Simulation summary

A Ga atom (bonded to 5 O; 3.80 Å from the defect) at an O vacancy (charge +2; the missing O was bonded to 4 In; nearest metals In at 2.2 Å, In at 2.4 Å, In at 2.6 Å, Ga at 2.7 Å and In at 2.8 Å) in amorphous In-Ga-Zn-O (In:Ga:Zn = 2:3:1) was studied in HSE06 on r2SCAN geometries (remark: such values missed their lab check; a learned potential made the glass), where its ⁷¹Ga quadrupole coupling C_Q (eQV_zz/h) equals 11.3 MHz.